We ran r²SCAN on OsCuLa2Si6 (space group Amm2, No. 38) and found that its mean bond length at the Os site for 5-fold coordination is 2.375 angstrom.